Crystal, System, Functional, Remark, Initial-state O 1s binding-energy shift (relative to its element's mean in the defect-free film) [eV], Initial-state O 1s binding-energy shift (relative to the same atom without the defect) [eV]
amorphous oxide with a metal composition of In:Ga:Zn = 5:1:3, "O atom (bonded to 3 In; 3.26 Å from the defect) at interstitial H (charge -1; as H on metal; nearest metals In at 1.8 Å, In at 1.9 Å, Zn at 2.7 Å, Zn at 3.4 Å and In at 3.4 Å)", r2SCAN, "not checked against measurements; a learned potential made the glass; usually not the lowest form at this charge; includes a lasting rearrangement of the glass; without the cell's charged background, about 0.2 eV higher per unit of positive charge; with the core hole its sign may differ", -0.35, 0.00
non-crystalline Ga-Zn oxide of metal composition Ga:Zn = 2:1, "O atom (bonded to 2 Ga; 3.47 Å from the defect) at an O vacancy (charge 0; the missing O was bonded to 2 Ga and 1 Zn; nearest metals Ga at 1.7 Å, Zn at 1.7 Å, Ga at 2.4 Å, Ga at 3.2 Å and Ga at 3.5 Å)", r2SCAN, not checked against measurements; a learned potential made the glass; with the core hole its sign may differ, -0.65, 0.01
non-crystalline In-Zn oxide of metal composition In:Zn = 1:2, "O atom (bonded to 2 In and 2 Zn; 3.01 Å from the defect) at an O vacancy holding one H (charge +1; as H on metal; the missing O was bonded to 3 Zn; nearest metals Zn at 1.7 Å, Zn at 1.8 Å, Zn at 2.7 Å, Zn at 2.9 Å and Zn at 3.2 Å)", r2SCAN, "not checked against measurements; a learned potential made the glass; without the cell's charged background, about 0.2 eV higher per unit of positive charge; with the core hole its sign may differ", 0.22, -0.07
amorphous oxide with a metal composition of In:Ga:Zn = 3:2:1, "O atom (bonded to 1 In, 1 Ga and 1 Zn; 2.92 Å from the defect) at interstitial H (charge +1; as a hydroxyl; nearest metals In at 2.6 Å, In at 2.7 Å, In at 2.7 Å, Ga at 2.8 Å and In at 3.0 Å)", r2SCAN, "not checked against measurements; a learned potential made the glass; without the cell's charged background, about 0.2 eV higher per unit of positive charge; with the core hole its sign may differ", -0.41, 0.14
non-crystalline Ga-Zn oxide of metal composition Ga:Zn = 1:2, "O atom (bonded to 4 Zn; 2.81 Å from the defect) at an O vacancy (charge +2; the missing O was bonded to 2 Ga and 2 Zn; nearest metals Zn at 2.1 Å, Ga at 2.2 Å, Ga at 2.5 Å, Zn at 2.6 Å and Zn at 3.1 Å)", r2SCAN, "not checked against measurements; a learned potential made the glass; includes a lasting rearrangement of the glass; without the cell's charged background, about 0.2 eV higher per unit of positive charge; with the core hole its sign may differ", 0.60, 0.49
non-crystalline In-Ga oxide of metal composition In:Ga = 1:5, "O atom (neighbours Ga at 1.77 Å (which has 4 O), Ga at 1.78 Å (4 O); 2.34 Å from the defect) at interstitial H (charge -1; as H on metal; nearest metals In at 1.7 Å, Ga at 2.3 Å, Ga at 2.7 Å, Ga at 2.9 Å and Ga at 3.0 Å)", r2SCAN, "not checked against measurements; a learned potential made the glass; usually not the lowest form at this charge; includes a lasting rearrangement of the glass; without the cell's charged background, about 0.2 eV higher per unit of positive charge; with the core hole its sign may differ", -1.16, -1.13
non-crystalline In-Zn oxide of metal composition In:Zn = 1:3, "O atom (bonded to 1 In and 3 Zn; 3.75 Å from the defect) at interstitial H (charge -1; as a hydroxyl; nearest metals Zn at 2.2 Å, Zn at 2.4 Å, Zn at 2.5 Å, Zn at 2.5 Å and Zn at 2.6 Å)", r2SCAN, "not checked against measurements; a learned potential made the glass; it may ionize in a larger cell; metals trap two of the electrons, and in HSE06 such forms are almost never as stable as charge +1; without the cell's charged background, about 0.2 eV higher per unit of positive charge; with the core hole its sign may differ", 0.24, 0.49
non-crystalline Ga2O3, "O atom (bonded to 3 Ga; 3.99 Å from the defect) at interstitial H (charge -1; as H on metal; nearest metals Ga at 1.5 Å, Ga at 2.5 Å, Ga at 2.8 Å, Ga at 3.2 Å and Ga at 3.4 Å)", r2SCAN, "not checked against measurements; a learned potential made the glass; usually not the lowest form at this charge; without the cell's charged background, about 0.2 eV higher per unit of positive charge; with the core hole its sign may differ", -0.56, -0.67
non-crystalline Ga-Zn oxide of metal composition Ga:Zn = 1:1, "O atom (bonded to 1 Ga and 3 Zn; 2.56 Å from the defect) at interstitial H (charge -1; as H on metal; nearest metals Zn at 1.7 Å, Zn at 1.8 Å, Zn at 2.3 Å, Zn at 2.4 Å and Zn at 2.7 Å)", r2SCAN, "not checked against measurements; a learned potential made the glass; usually not the lowest form at this charge; includes a lasting rearrangement of the glass; without the cell's charged background, about 0.2 eV higher per unit of positive charge; with the core hole its sign may differ", 0.05, -0.10
non-crystalline In-Zn oxide of metal composition In:Zn = 2:1, "O atom (bonded to 2 In and 1 Zn; 3.58 Å from the defect) at an O vacancy with one H 4.4 Å away (charge -1; as H on metal; the missing O was bonded to 2 In and 2 Zn; the metals nearest to the vacant site are In at 1.8 Å, In at 2.0 Å, Zn at 2.2 Å, Zn at 3.2 Å and In at 3.5 Å)", r2SCAN, "not checked against measurements; a learned potential made the glass; the structure isn't a minimum in HSE06; it may ionize in a larger cell; metals trap two of the electrons, and in HSE06 such forms are almost never as stable as charge +1; without the cell's charged background, about 0.2 eV higher per unit of positive charge; with the core hole its sign may differ", -0.14, 0.02
non-crystalline In2O3, "O atom (bonded to 4 In; 3.02 Å from the defect) at an O vacancy (charge 0; the missing O was bonded to 3 In; nearest metals In at 1.8 Å, In at 2.0 Å, In at 2.6 Å, In at 3.5 Å and In at 3.8 Å)", r2SCAN, not checked against measurements; a learned potential made the glass; the structure isn't a minimum in HSE06; with the core hole its sign may differ, 0.29, 0.19
underdense amorphous InGaZnO4 of density 4.75 g/cm³, "O atom (bonded to 1 In and 2 Ga; to 1 In, 2 Ga and 1 Zn without the defect; 3.12 Å from the defect) at an O vacancy (charge +2; the missing O was bonded to 1 In, 1 Ga and 2 Zn; nearest metals Zn at 1.9 Å, Ga at 2.2 Å, In at 2.6 Å, Zn at 2.7 Å and Zn at 3.0 Å)", r2SCAN, "not checked against measurements; a learned potential made the glass; includes a lasting rearrangement of the glass; without the cell's charged background, about 0.2 eV higher per unit of positive charge; with the core hole its sign may differ", -0.12, -0.42